According to AM05, NaTl$_{2}$CrCl$_{6}$ [P-3m1] has a calculated VBM–CBM gap of 1.6 eV.